Simulation summary

When Ca₂InS₂Br₃ (#12) is calculated with r²SCAN+rVV10, the atomic volume is 29.5 A^3/atom.
When rock-salt thorium monophosphide is calculated with r²SCAN, the ρ is 8.64 g cm⁻³, the formation energy with respect to competing phases is -310 meV/atom, the E_coh is 6.40 eV/atom and the density of states at the Fermi energy is 0.60 per eV per atom. In experiments on ThP (Fm-3m), the density is 8.81 g/cm³ (NaCl type, 298 K, P-deficient) and the cohesive energy is 1270 kJ/mol (heats of formation).